Simulation summary

## RbCoSe2 (C2/c)
r2SCAN+rVV10 results
magnetization M: 0.0 μB per atom